crystal & case & functional & remark & segregation energy from an interstitial site in bulk Ru (negative if bound) [eV] \\
\hline
B at the (11-23)[1-100] symmetric tilt grain boundary in hcp Ru & most stable interstitial site, one solute atom per 0.83 nm² & r2SCAN & this method missed its lab check & -2.09 \\